Calculations on Ge2 La1 Ru2 (I4/mmm) with DFT-r2SCAN yield an average linear CTE at 100 K of 5.8 10⁻⁶/K, an average linear CTE at 200 K of 7.7 10⁻⁶/K, an average linear CTE at 300 K of 8.3 10⁻⁶/K, an average linear CTE at 400 K of 8.5 10⁻⁶/K, an average linear CTE at 500 K of 8.6 10⁻⁶/K and an average linear CTE at 700 K of 8.7 10⁻⁶/K.
With DFT-r2SCAN, we obtain for Ge2 N2 O1 (Cmc2₁) (remark: without LO-TO splitting) a highest Γ-point phonon frequency of 913 cm-1.